Simulation summary

Within DFT-HSE06, a (110) slab of tetragonal germanium disulfide (I-42d, #122) (9.8 Å thick layer) is found to have a theoretical E_gap of 3.1 eV. In the lab, bulk GeS2 (amorphous) shows an optical gap of 3.07 eV. HfSe (P-6m2, #187) was studied in WC, where its theoretical E_gap equals 0.0 eV. Within DFT (LDA), PdCo3Si8 (Cmmm) is found to have a theoretical E_gap of 0.0 eV. lanthanum copper oxyselenide (P4/nmm, #129) was studied in DFT-HSE06, where its theoretical E_gap equals 2.8 eV. In the lab, it shows a band gap of 2.82 eV (tetragonal, direct).